Computed values

Q: What does Boltzmann equation in PET-MAD, on a structure that the potential relaxed and DFT didn't give for MgW6O12 in R-3, #148 (temperature: 300, grain: 50)?
A: The mean phonon thermal conductivity κph at 300 K and 50 nm grain size from the Boltzmann transport equation with a machine-learned interatomic potential is 4.49 W m-1 K-1.

Q: What does DFT-r2SCAN give for Ge4SiO4TeSe5 in P-4, #81?
A: The bulk modulus B is 13 GPa.

Task: estimate the DFT-r2SCAN result for MgCrVF6 in Pmn2_1, #31.
Answer: shear modulus of elasticity 27 GPa and elastic modulus (E) 72 GPa

Q: What does DFT-HSE06 give for Ru2AlP in P2_1, #4?
A: The theoretical band gap is 0.5 eV.

Q: What does r2SCAN+rVV10 give for CsWOF6 (112) in Cm, #8?
A: The γ_surf is 0.2 J/m^2.

Task: estimate the r2SCAN+rVV10 result for Li2Zr2N3 in R-3m, #166.
Answer: width of the transparency window above the lowest plasmon 0.20 eV, width of the hyperbolic energy window 1.13 eV, CIE 1976 a,b chroma 19, CIELAB L* 68, a* -6 and colour coordinate b* 18

Q: What does full matrix elements in PBEsol, on HSE06's bands give for AgMgBeAlTe4 in I-4 (carriers: holes)?
A: The hole mobility calculated with full matrix elements is 110 cm² V⁻¹ s⁻¹.

Q: What does DFT-PBEsol give for Mg5Si3 in I4/mcm?
A: The average volume per atom is 19 Å^3/atom.

Q: What does DFT-r2SCAN give for Heusler LaAu2In in Fm-3m?
A: The enthalpy of formation is -0.8 eV per atom.

Task: estimate the r2SCAN's bands fitted to HSE06's (with spin-orbit coupling) result for Ba4In2Te2Se5 in P4/mbm.
Answer: HSE06 band gap of the underlying bands, including spin–orbit coupling 2.49 eV

Q: What does r2SCAN with the gap of HSE06, with independent particles give for MgZr4N6 in C2/m, #12?
A: The film extinction coefficient at 248 nm is 1.43 and the film refractive index at 248 nm is 2.74.

Task: estimate the phonons at Γ and the response to a field (r2SCAN+rVV10) result for NaBiTeSe in R-3m, #166.
Answer: static dielectric constant used in AMSET 43.0 and effective polar-mode energy Epo 20 meV

Q: What does PBEsol, with HSE06's band energies give for ZnAl2SnAs4 in I-4, #82 (carriers: electrons) (remark: not converged)?
A: The c-axis electron mobility (tetragonal, trigonal or hexagonal) is 1400 cm² V⁻¹ s⁻¹.

Task: estimate the DFT-r2SCAN result for Sr3Sc4O8 in R-3m, #166.
Answer: reflectance contrast between polarisations at 633 nm 0 points, mean interband contribution to Im ε between 800 and 2500 nm 3.2, average C_abs/V of a small sphere in water (λ = 700–1350 nm) 44.8 μm² per μm³ and average C_abs/V of a small sphere in water (λ = 400–700 nm) 5.0 μm² per μm³

Task: estimate the Boltzmann transport with scattering in proportion to the density of states (r2SCAN's bands fitted to HSE06's, with spin-orbit coupling) result for PtO2 in Cmce, #64 (temperature: 600, bands: hse06, doping: 21).
Answer: thermopower at 600 K for electron doping of 10²¹ cm⁻³ in the DOS scattering model -111 μV K⁻¹ and thermopower at 600 K for hole doping of 10²¹ cm⁻³ in the DOS scattering model 289 μV K⁻¹

Task: estimate the DFT-r2SCAN result for the (100) surface of PtGaIrTeS2 in P21.
Answer: γ_surf 0.7 J/m^2

Task: estimate the DFT-r2SCAN result for NaNiF5 in P2_12_12_1, #19.
Answer: average volume per atom 11 Å^3/atom

Task: estimate the DFT-r2SCAN result for VRuIr6 in Pm-3m, #221.
Answer: average volume per atom 14 Å^3/atom

Task: estimate the DFT-HSE06 result for AlMo(BO3)2 in R-3.
Answer: theoretical band gap 3.8 eV

Task: estimate the DFT-r2SCAN result for ThSb in Fm-3m.
Answer: ρ 9.07 g/cc, decomposition energy (negative if stable) -68 meV per atom, cohesive energy (E_coh) 5.32 eV per atom and total density of states (TDOS) at EF 0.74 per eV per atom

Task: estimate the r2SCAN with independent particles and HSE06's gap, at long wavelengths result for ordered In0.5Ga0.5Se in P6_3mc, #186.
Answer: static birefringence Δn (IPA) 0.115 and independent-particle refractive index in the long-wavelength limit 2.75

Q: What does r2SCAN+rVV10 give for Li3CuO2F2 in C2/m, #12?
A: The net spin moment is 0.0 μB/atom.

Experimentally, Sb2Te3 (rhombohedral, R-3m) has a band gap of 0.3 eV.
Task: estimate the DFT-HSE06 result for Sb2Te3 in Pnma, #62.
Answer: theoretical band gap 0.7 eV

Task: estimate the DFT-r2SCAN result for Ba2Sc2O5 (010) in Pbam, #55.
Answer: γ_surf 0.8 J/m^2